crystal  system  theory  remark  ΔE_seg from a bulk Cu interstitial site (negative = attractive) [eV]
carbon solute at the Σ7 CSL symmetric tilt boundary (321)[-111] in fcc copper  most stable interstitial site, one solute atom per 0.96 nm²  r²SCAN  this method missed its lab check  -0.70